pseudomorphic Ti film on Rh(100) | r²SCAN+rVV10 (remark: this method missed its lab check on wetting) | film growth energy per atom for ML 1 with unstrained bulk metal as the reference (negative sign = wetting): -0.88 eV | ΔE_f (ML 2) per atom vs. unstrained bulk metal: 0.02 eV | ΔE_f (ML 3) per atom vs. unstrained bulk metal: 0.00 eV | difference in surface energy between the 1 ML-covered and clean substrate, film atoms referenced to the bulk metal: -1.96 J/m² | energy released per atom on forming the first monolayer from free gas-phase atoms (positive if exothermic): 5.75 eV | energy per atom to bury the first monolayer beneath the top substrate layer: -0.95 eV